{"formula": "3C-SiC", "sg": "F-43m", "case": "Sn on Si's site, neutral", "xc": "HSE06 (partly with r2SCAN force constants) + T-matrix", "remark": "not checked against measurements; from a small supercell, whose images affect the defect strongly", "resonance frequency for phonon scattering [THz]": 4.6}
{"formula": "cubic diamond (carbon)", "case": "substitutional tellurium impurity (TeC), charge -1, 1 unpaired electron, Te relaxed off the site", "xc": "PBEsol (partly with r2SCAN force constants) + T-matrix", "remark": "not checked against measurements; leaves out scattering by the defect's spin or reorientation; from a small supercell, whose images affect the defect strongly", "resonance frequency for phonon scattering [THz]": 5.2}
{"formula": "wurtzite gallium mononitride", "sg": "P6_3mc, #186", "case": "platinum atom occupying a gallium lattice site (PtGa), neutral, 3 unpaired electrons", "xc": "r2SCAN + T-matrix", "remark": "not checked against measurements; leaves out scattering by the defect's spin or reorientation", "resonance frequency for phonon scattering [THz]": 2.1}
{"formula": "diamond cubic elemental silicon", "sg": "Fd-3m, #227", "case": "substitutional sulfur impurity (SSi), charge +1, 1 unpaired electron", "xc": "r2SCAN + T-matrix", "remark": "not checked against measurements; leaves out scattering by the defect's spin or reorientation", "resonance frequency for phonon scattering [THz]": 2.3}